PBEsol on HSE06 geometries gives Tc on Zr's site in monoclinic ZrO2 in P21/c (charge -3, spin 1, about C1 symmetry, nucleus: Zr with 7 O at 2.05 to 2.29 Å, 3.19 Å from the atom with the most spin) (remark: hardly checked against measurements for such a metal; this charge is never the stable one; the ground state is unsure; the isotropic part is numerically unsure by about 3 MHz; the isotropic part lacks core polarization) a ⁹¹Zr Fermi contact term A$_{iso}$ of -7.80 MHz. HSE06 predicts that $\mathrm{Zr_{Al}}$–$\mathrm{Ge_{Al}}$ in alpha-Al$_2$O$_3$ in #167 (charge -1, spin 1/2, about C3 symmetry, nucleus: Zr with 6 O at 2.01 to 2.18 Å, part of the defect, 2.68 Å from the atom with the most spin) (remark: the isotropic part is numerically unsure by about 3 MHz; the isotropic part lacks core polarization) has a ⁹¹Zr Fermi contact term A$_{iso}$ of -27.6 MHz.